At the DFT (PBEsol) level, GaBAs2 in P3m1 shows a formation energy from the elements of 0.0 eV per atom.

According to DFT-LDA, HfGe4SiN8 in R3m (remark: doubtful: it includes the strain energy of another functional's geometry) has a formation energy from the elements of -0.6 eV per atom.

According to PBE+U, Mg4InCrO7 in P63/mmc has a formation energy from the elements of -2.6 eV per atom.

At the DFT (PBEsol) level, Pd2Ge in P63/mmc shows a formation energy from the elements of -0.4 eV per atom.